DFT results

crystal; symmetry; theory; result
rhombohedral Cu2 Ge2 Ni3; No. 166; PBEsol; volume 11.9 Å3/atom
monoclinic Ag5 Au7; No. 12; r²SCAN; "a 12.46 Å; unit-cell parameter b 4.146 Å; c-axis length 9.082 Å"